DFT results

r2SCAN run on Σ11 CSL boundary in Cu with a (113) boundary plane finished: γ_GB = 0.36 J m⁻², excess volume per unit grain boundary area = 0.152 Å, RA product = 0.061 fΩ m²
the mean of r2SCAN and BEEF-vdW run on O2 on Pd(111), with oxygen at 1/4 ML finished: O2 dissociation barrier = 0.75 eV, dissociative ΔE_ads of O2 = -0.91 eV, work function of the surface without the incoming O2 = 5.92 eV
the mean of r2SCAN and BEEF-vdW run on O2 on Ir(111), with oxygen at 1/2 ML finished: O2 dissociation barrier = 0.48 eV, dissociative ΔE_ads of O2 = -1.17 eV, work function of the surface without the incoming O2 = 6.22 eV
r2SCAN run on Σ9(221) CSL boundary in Mo with S inserted interstitially at site 2 finished: GB segregation energy E_seg per defect = -2.84 eV, excess volume per unit grain boundary area = 0.593 Å
r2SCAN (VASP, relaxed, arrangements: 6) run on interfacial Si hop in Si(110)/SiO2 (model D, path O-Si⁴⁺-O around site 12, θ(Si-O-Si) = 128°, 127°) finished: E_form vs. the atom in crystalline Si = 3.46 eV
HSE06 + SOC run on substitutional P at the Ge site with 1 Ti and 3 Si neighbours (site 3) in the amorphous layer of the a-Ti0.50(Si,Ge)0.50/Si0.5Ge0.5 contact (sample 7) finished: dopant segregation energy referenced to the bulk = -1.39 eV, shift in the Schottky barrier for electrons = -0.143 eV
HSE06 + SOC run on substitutional Ga on Ge site 3 of plane 5, with 1 Ge and 3 Si nearest neighbors, in sample 13 of an amorphous Ti0.50(Si,Ge)0.50 contact to Si0.5Ge0.5 finished: dopant segregation energy referenced to the bulk = -0.27 eV, shift in the Schottky barrier for electrons = 0.701 eV
HSE06 run on B migration along Si²⁺–O–Ge (Ge replacing Si⁴⁺) at the Si(001)/SiO2 interface under -1.2% strain (model B, across 21, ∠Si–O–Si = 150°) finished: energy difference for the hop (final minus initial) = -0.420 eV, E_mig = 0 eV
LDA (Quantum ESPRESSO, on a learned potential's structure) run on Ir Σ27(115) GB with P and H interstitials at sites 1 and 3 respectively finished: GB segregation energy E_seg per defect = -1.77 eV, γ_GB = 0.37 J m⁻²
r2SCAN (VASP, on a learned potential's structure, repeats: 2x1x1, spin orbit: False) run on Sb hopping along O-Si⁴⁺-O in amorphous SiO2, model A (around 53: Si-O-Si 132° and 145°) finished: E_form vs. the atom in crystalline Si = 1.82 eV
HSE06 + SOC run on Sb substituting for Ge in plane 3 at the interface of amorphous Ti0.33(Si,Ge)0.67 on Si0.5Ge0.5 (site 4, with 1 Ti, 1 Ge and 3 Si neighbors, sample 4) finished: dopant segregation energy referenced to the bulk = -0.44 eV, shift in the Schottky barrier for electrons = -0.244 eV
HSE06 (CP2K, on a learned potential's structure, auxiliary basis: admm-tz2p, cutoff ry: 800) run on elementary oxygen diffusion step along O–Si(IV)–O around site 1 (117° and 130° Si–O–Si bridges) in amorphous SiO2 sample B finished: energy difference for the hop (final minus initial) = -0.08 eV